At the r²SCAN level, B2Al2PAs3 (Cm) shows a mean distance from the B site to its 4 nearest neighbours of 2.166 Å.
At the r²SCAN level, B8P3As4Sb (#6) shows a mean distance from the B site to its 4 nearest neighbours of 2.060 Å.
At the r²SCAN level, InB3SbAs3 (#6) shows a mean distance from the B site to its 4 nearest neighbours of 2.201 Å.
According to r²SCAN, InB3As2SbP (#6) has a mean distance from the B site to its 4 nearest neighbours of 2.198 Å.
According to r²SCAN, B3PAsSb (Cm) has a mean distance from the B site to its 4 nearest neighbours of 2.107 Å.